Calculated properties

low-density amorphous structure of InGaZnO4 at 4.75 grams per cubic centimetre, Zn atom (neighbours O at 1.84, 1.90 and 1.93 Å; H at 1.74 Å; nearest metal Ga at 2.91 Å; 1.74 Å from the defect) at interstitial H (charge 0; as H on metal; nearest metals Zn at 1.7 Å, In at 2.6 Å, In at 2.8 Å, In at 3.0 Å and Ga at 3.2 Å); DFT-r2SCAN (remark: a learned potential made the glass; the structure isn't a minimum in HSE06; the isotropic part lacks core polarization; this form is never the stable one in HSE06); isotropic ⁶⁷Zn hyperfine coupling -60.2 MHz; principal ⁶⁷Zn hyperfine value (smallest in size) -34.4 MHz; principal ⁶⁷Zn hyperfine value (middle in size) -68.9 MHz; principal ⁶⁷Zn hyperfine value (largest in size) -77.2 MHz
amorphous 2:3:1 indium-gallium-zinc oxide, Zn atom (neighbours O at 1.95, 2.00, 2.01 and 2.03 Å; nearest metal Zn at 2.71 Å; 4.12 Å from the defect) at an O vacancy (charge +1; the missing O was bonded to 1 In and 2 Ga; nearest metals Ga at 1.8 Å, In at 2.1 Å, Ga at 2.6 Å, Ga at 3.4 Å and Ga at 3.7 Å); HSE06 on r2SCAN geometries (remark: not checked against measurements; a learned potential made the glass; the isotropic part lacks core polarization; this form is never the stable one in HSE06); isotropic ⁶⁷Zn hyperfine coupling 10.9 MHz; principal ⁶⁷Zn hyperfine value (smallest in size) 10.6 MHz; principal ⁶⁷Zn hyperfine value (middle in size) 10.7 MHz; principal ⁶⁷Zn hyperfine value (largest in size) 11.5 MHz
amorphous 1:3:6 indium-gallium-zinc oxide, Zn atom (neighbours O at 1.91, 1.92, 2.06 and 2.29 Å; nearest metal Ga at 2.95 Å; 4.7 Å from the defect) at an O vacancy (charge +1; the missing O was bonded to 1 Ga and 3 Zn; nearest metals Ga at 1.8 Å, Zn at 1.9 Å, Zn at 2.3 Å, Zn at 2.7 Å and Zn at 3.0 Å); DFT-r2SCAN (remark: not checked against measurements; a learned potential made the glass; the isotropic part lacks core polarization; this form is never the stable one in HSE06); isotropic ⁶⁷Zn hyperfine coupling 15.1 MHz; principal ⁶⁷Zn hyperfine value (smallest in size) 14.5 MHz; principal ⁶⁷Zn hyperfine value (middle in size) 14.8 MHz; principal ⁶⁷Zn hyperfine value (largest in size) 15.9 MHz
amorphous ternary oxide containing indium and zinc in a mole ratio of 1 to 2, Zn atom (neighbours O at 1.96, 1.96, 2.00 and 2.00 Å; H at 1.69 Å; nearest metal Zn at 2.96 Å; 1.69 Å from the defect) at interstitial H (charge 0; as H on metal; nearest metals Zn at 1.7 Å, In at 2.1 Å, In at 2.5 Å, Zn at 2.9 Å and Zn at 3.0 Å); HSE06 on r2SCAN geometries (remark: a learned potential made the glass; the structure isn't a minimum in HSE06; the isotropic part lacks core polarization; this form is never the stable one in HSE06); isotropic ⁶⁷Zn hyperfine coupling -61.4 MHz; principal ⁶⁷Zn hyperfine value (smallest in size) -44.7 MHz; principal ⁶⁷Zn hyperfine value (middle in size) -59.9 MHz; principal ⁶⁷Zn hyperfine value (largest in size) -79.5 MHz
amorphous 2:1:2 indium-gallium-zinc oxide, Zn atom (neighbours O at 1.97, 1.98, 1.99 and 2.09 Å; nearest metal Zn at 2.89 Å; 4.09 Å from the defect) at interstitial H (charge 0; as H on metal; nearest metals Zn at 1.7 Å, Ga at 3.0 Å, Zn at 3.4 Å, In at 3.4 Å and In at 3.5 Å); HSE06 on r2SCAN geometries (remark: a learned potential made the glass; the structure isn't a minimum in HSE06; the isotropic part lacks core polarization; this form is never the stable one in HSE06); isotropic ⁶⁷Zn hyperfine coupling -2.1 MHz; principal ⁶⁷Zn hyperfine value (smallest in size) -1.4 MHz; principal ⁶⁷Zn hyperfine value (middle in size) -2.3 MHz; principal ⁶⁷Zn hyperfine value (largest in size) -2.7 MHz
amorphous 4:2:3 indium-gallium-zinc oxide, Zn atom (neighbours O at 1.92, 1.96, 1.99 and 2.02 Å; nearest metal Ga at 3.07 Å; 2.33 Å from the defect) at an O vacancy (charge +1; the missing O was bonded to 1 In, 1 Ga and 1 Zn; nearest metals Ga at 1.9 Å, Zn at 2.3 Å, In at 2.6 Å, Zn at 3.0 Å and In at 3.5 Å); HSE06 on r2SCAN geometries (remark: not checked against measurements; a learned potential made the glass; it may ionize in a larger cell; the isotropic part lacks core polarization; this form is never the stable one in HSE06); isotropic ⁶⁷Zn hyperfine coupling -3.1 MHz; principal ⁶⁷Zn hyperfine value (smallest in size) 0.7 MHz; principal ⁶⁷Zn hyperfine value (middle in size) -4.4 MHz; principal ⁶⁷Zn hyperfine value (largest in size) -5.6 MHz
amorphous ternary oxide containing gallium and zinc in a mole ratio of 1 to 2, Zn atom (neighbours O at 1.92, 1.93 and 1.93 Å; nearest metal Zn at 2.91 Å; 2.05 Å from the defect) at an O vacancy (charge +1; the missing O was bonded to 4 Zn; nearest metals Zn at 1.8 Å, Zn at 2.0 Å, Zn at 2.1 Å, Ga at 2.9 Å and Zn at 3.0 Å); LAK on r2SCAN geometries (remark: not checked against measurements; a learned potential made the glass; the isotropic part lacks core polarization; this form is never the stable one in HSE06); isotropic ⁶⁷Zn hyperfine coupling 45.7 MHz; principal ⁶⁷Zn hyperfine value (smallest in size) 41.4 MHz; principal ⁶⁷Zn hyperfine value (middle in size) 42.1 MHz; principal ⁶⁷Zn hyperfine value (largest in size) 53.5 MHz
amorphous 1:1:4 indium-gallium-zinc oxide, Zn atom (neighbours O at 1.91, 1.94, 1.97 and 2.08 Å; nearest metal Zn at 2.92 Å; 3.63 Å from the defect) at interstitial H (charge 0; as H on metal; nearest metals Zn at 1.8 Å, Zn at 1.9 Å, Zn at 2.9 Å, Zn at 2.9 Å and Ga at 3.2 Å); HSE06 on r2SCAN geometries (remark: a learned potential made the glass; the isotropic part lacks core polarization; this form is never the stable one in HSE06); isotropic ⁶⁷Zn hyperfine coupling -2.9 MHz; principal ⁶⁷Zn hyperfine value (smallest in size) -0.7 MHz; principal ⁶⁷Zn hyperfine value (middle in size) -3.5 MHz; principal ⁶⁷Zn hyperfine value (largest in size) -4.5 MHz
amorphous 1:2:1 indium-gallium-zinc oxide, Zn atom (neighbours O at 1.86, 1.87 and 1.94 Å; nearest metal Zn at 2.78 Å; 2.64 Å from the defect) at interstitial H (charge 0; as H on metal; nearest metals Zn at 1.7 Å, Zn at 2.6 Å, Ga at 2.9 Å, Ga at 3.2 Å and Zn at 3.3 Å); LAK on r2SCAN geometries (remark: a learned potential made the glass; the structure isn't a minimum in HSE06; the isotropic part lacks core polarization; this form is never the stable one in HSE06); isotropic ⁶⁷Zn hyperfine coupling -19.7 MHz; principal ⁶⁷Zn hyperfine value (smallest in size) -19.2 MHz; principal ⁶⁷Zn hyperfine value (middle in size) -19.4 MHz; principal ⁶⁷Zn hyperfine value (largest in size) -20.5 MHz
amorphous 1:1:2 indium-gallium-zinc oxide, Zn atom (neighbours O at 1.95, 1.98 and 2.11 Å; nearest metal Zn at 2.73 Å; 2.84 Å from the defect) with the most spin in its sphere at an O vacancy holding one H (charge 0; as H on metal; the missing O was bonded to 1 Ga and 2 Zn; nearest metals Ga at 1.8 Å, Zn at 2.1 Å, Zn at 2.7 Å, Zn at 2.8 Å and Zn at 3.7 Å); DFT-r2SCAN (remark: not checked against measurements; a learned potential made the glass; it may ionize in a larger cell; the isotropic part lacks core polarization; this form is never the stable one in HSE06); isotropic ⁶⁷Zn hyperfine coupling 424 MHz; principal ⁶⁷Zn hyperfine value (smallest in size) 415 MHz; principal ⁶⁷Zn hyperfine value (middle in size) 416 MHz; principal ⁶⁷Zn hyperfine value (largest in size) 441 MHz
amorphous Ga-Zn oxide (Ga:Zn = 1:1), Zn atom (neighbours O at 1.97, 2.00, 2.09, 2.10 and 2.12 Å; nearest metal Ga at 2.88 Å; 4.78 Å from the defect) at an O vacancy (charge +1; the missing O was bonded to 2 Ga and 1 Zn; nearest metals Ga at 1.9 Å, Zn at 2.2 Å, Ga at 2.9 Å, Ga at 3.0 Å and Ga at 3.6 Å); HSE06 on r2SCAN geometries (remark: not checked against measurements; a learned potential made the glass; the isotropic part lacks core polarization; this form is never the stable one in HSE06); isotropic ⁶⁷Zn hyperfine coupling 8.2 MHz; principal ⁶⁷Zn hyperfine value (smallest in size) 6.8 MHz; principal ⁶⁷Zn hyperfine value (middle in size) 7.7 MHz; principal ⁶⁷Zn hyperfine value (largest in size) 10.1 MHz
amorphous In-Zn oxide (In:Zn = 1:3), Zn atom (neighbours O at 1.89, 1.94, 2.00 and 2.05 Å; nearest metal Zn at 2.86 Å; 2.51 Å from the defect) at interstitial H (charge 0; as H on metal; nearest metals Zn at 1.7 Å, Zn at 1.8 Å, Zn at 2.5 Å, Zn at 2.8 Å and Zn at 2.8 Å); LAK on r2SCAN geometries (remark: a learned potential made the glass; the structure isn't a minimum in HSE06; the isotropic part lacks core polarization; this form is never the stable one in HSE06); isotropic ⁶⁷Zn hyperfine coupling -7.2 MHz; principal ⁶⁷Zn hyperfine value (smallest in size) -5.6 MHz; principal ⁶⁷Zn hyperfine value (middle in size) -6.6 MHz; principal ⁶⁷Zn hyperfine value (largest in size) -9.3 MHz